DFT results

When Cu at the Hf position in HZO (space group P$\bar{1}$, no. 2) (alloy with an ordered atomic arrangement) is calculated with DD-RSH-CAM, the nearest-neighbour distance d$_{NN}$ of Cu (neighbour: O), charge -3 is 2.05 angstrom and the Cu displacement from the ideal lattice site, charge state -3 is 0.31 angstrom.
When Cu at the Hf position in ferroelectric orthorhombic hafnia is calculated with DFT-HSE06, the nearest-neighbour distance d$_{NN}$ of Cu (neighbour: O), charge +4 is 1.78 angstrom, the Cu displacement from the ideal lattice site, charge state +4 is 1.07 angstrom, the nearest-neighbour distance d$_{NN}$ of Cu (neighbour: O), charge +3 is 1.78 angstrom, the Cu displacement from the ideal lattice site, charge state +3 is 0.99 angstrom, the nearest-neighbour distance d$_{NN}$ of Cu (neighbour: O), charge +1 is 1.90 angstrom and the Cu displacement from the ideal lattice site, charge state +1 is 0.45 angstrom.